First-principles data

Q: What does r2SCAN+rVV10//rev-vdW-DF2 give for the elementary step CH3OH* ⟶ CH2OH* + H* on a Ru(0001) surface precovered with 2,3-dimethylbutadiene at 1.3 nm⁻² (1.59 nm² cell, dmbd: 2,3-dimethylbutadiene) (remark: the same calculation in rev-vdW-DF2 missed its lab check on clean surfaces' barriers; any barrier to entering the layer is left out)?
A: The E_a,app (from the gas-phase reactant) is -0.09 eV.

Q: What does rev-vdW-DF2 give for the reaction RhCp(CO)2* → Rh(CO)2* + (Cp)* on Rh(211) precovered with 11.2 H per nm² (1.78 nm² cell) (remark: this method missed its lab check on clean surfaces' barriers; only an estimate, as no saddle converged)?
A: The E_a,app (from the gas-phase reactant) is -3.02 eV.

Q: What does optB88-vdW//rev-vdW-DF2 give for the reaction MoH2Cp2* → MoH2(Cp)* + (Cp)* on Mo(321) precovered with 6.6 CO per nm² (1.67 nm² cell) (remark: the same calculation in rev-vdW-DF2 missed its lab check on clean surfaces' barriers; the barrier may be too high, as the path starts above the reactants' lowest state)?
A: The E_a,app (from the gas-phase reactant) is -2.97 eV and the ΔΔE_TS (covered − clean, each vs. gas phase) is 1.37 eV.

Q: What does rev-vdW-DF2 give for the reaction Ir(EtCp)(CO)2* → Ir(cyclo[C(CHCH3)CHCHCHCH])(CO)2* + H* on Ir(111) precovered with 5.6 CO per nm² (1.61 nm² cell) (remark: this method missed its lab check on clean surfaces' barriers; any barrier to entering the layer is left out)?
A: The E_a,app (from the gas-phase reactant) is -1.92 eV.

Q: What does r2SCAN+rVV10//rev-vdW-DF2 give for Si3H8* ⟶ SiH3SiH2* + SiH3* on Ni/Si-terminated NiSi(111) with a CO areal density of 8.6 per nm² (1.16 nm² cell) (remark: the same calculation in rev-vdW-DF2 missed its lab check on clean surfaces' barriers; the barrier may be too high, as the path starts above the reactants' lowest state; the surface itself rearranges; the layer rearranges into a higher form than its reference, and a lower one may exist)?
A: The E_a,app (from the gas-phase reactant) is 3.12 eV and the ΔΔE_TS (covered − clean, each vs. gas phase) is 3.37 eV.

Task: estimate the optB88-vdW//rev-vdW-DF2 result for the dissociation of adsorbed SiH4 into adsorbed SiH3 and H on the Br-covered, Si-terminated TaSi2(10-12) surface (7.9 Br nm⁻²) (1.53 nm² cell) (remark: the same calculation in rev-vdW-DF2 missed its lab check on clean surfaces' barriers; the layer has a lower arrangement that the search missed; the surface itself rearranges; the layer rearranges into a higher form than its reference, and a lower one may exist; may include a further rebuilding of the surface; getting through the layer probably has a higher barrier).
Answer: E_a,app (from the gas-phase reactant) 1.30 eV